compound & symmetry & system & functional & mean δ(³¹P) [ppm] & greatest NMR chemical shielding span of phosphorus-31 [ppm] \\
\hline
Sr2P2S6 & P21/c & element: P & GIPAW in r²SCAN-L, on the structure from r²SCANh & 120 & 33 \\